First-principles data

[HSE06] Be3Ga4AlSi3BN12 (Pc): net spin moment = 0.00 μB/atom
[r2SCAN+U] CoAs2O6 (No. 162): net spin moment = 0.00 μB/atom
[HSE06] NaSnI3 (Pnma): net spin moment = 0.00 μB/atom
[GGA-PBEsol] HfNb4C3NH (No. 8): net spin moment = 0.00 μB/atom
[GGA-PBEsol] Sc2Mo2AlC2Cl (No. 194): net spin moment = 0.00 μB/atom
[r2SCAN+rVV10] CsCl-type RuSi (Pm-3m): net spin moment = 0.00 μB/atom
[r²SCAN] Li8Mg (No. 139): net spin moment = 0.00 μB/atom
[r²SCAN] Li3Fe3Ga2Se8 (No. 81) (remark: the magnetic order is undecided): net spin moment = 0.31 μB/atom
[r²SCAN] VOsBe2 (No. 139): net spin moment = 0.00 μB/atom
[r2SCAN+rVV10] AgCuReCl6 (No. 146): net spin moment = 0.00 μB/atom
[r²SCAN] La5Ti2O12 (C2/m) (remark: the magnetic order is undecided): net spin moment = 0.05 μB/atom
[HSE06] Gd3ZrO5N (No. 36) (remark: the magnetic order is undecided): net spin moment = 0.00 μB/atom
[r²SCAN] AgTaTeO6 (No. 149): net spin moment = 0.00 μB/atom
[r²SCAN] Al2VO5 (No. 63): net spin moment = 0.00 μB/atom
[HSEsol] BeAl2C2 (No. 73): net spin moment = 0.00 μB/atom
[GGA-PBEsol] Cu24Al7Sn (No. 225): net spin moment = 0.00 μB/atom
[r2SCAN+U] sarcopside-type Ni3(PO4)2 (No. 14) (remark: the magnetic order is undecided): net spin moment = 0.15 μB/atom
[r²SCAN] Ce3Pd2O8 (No. 139): net spin moment = 0.00 μB/atom
[GGA-PBEsol] Pd3Be2P (No. 123): net spin moment = 0.00 μB/atom
[r²SCAN] Mg4InTe30O65 (No. 148) (remark: the magnetic order is undecided): net spin moment = 0.01 μB/atom
[HSEsol] Ba16Ag15Sb15PH (No. 8): net spin moment = 0.00 μB/atom
[r2SCAN+rVV10] La3NTe (No. 63): net spin moment = 0.00 μB/atom
[HSEsol] CaSn3O7 (No. 2): net spin moment = 0.00 μB/atom
[HSEsol] RbPb26Se26F (Cm): net spin moment = 0.00 μB/atom
[r2SCAN+rVV10] Zr2CuSi2PSe (No. 129): net spin moment = 0.00 μB/atom
[PBE0] LiSrYMg3N4 (No. 7): net spin moment = 0.00 μB/atom
[HSE06] Ba2ScAlO5 (No. 194): net spin moment = 0.00 μB/atom
[HSE06] CaBi2O4 (C2/c): net spin moment = 0.00 μB/atom
[r²SCAN] Mo26Au (No. 229): net spin moment = 0.00 μB/atom
[r²SCAN] NaCa3Mn6O16 (No. 8) (remark: the magnetic order is undecided): net spin moment = 0.42 μB/atom
[r2SCANh] SrCu2Si2 (I4/mmm): net spin moment = 0.00 μB/atom
[r²SCAN] Cs3Sc8S12 (No. 10): net spin moment = 0.00 μB/atom